Calculated properties

## hydrogenated amorphous silicon carbide (a-SiC:H, 42 at.% H, Si40C44H60 cell), reaction Si-H + HBr → Si-Br + H2 of one molecule with one Si-H bond, at one 1.49 Å bond picked as typical, with the attacked Si bonded to 2 H and 2 C, and the leaving H to 1 Si, in the product
r²SCAN+rVV10 results
remark: the glass is a bond-switching model
separation between the Si under attack and the incoming molecule's Br: 2.24 Å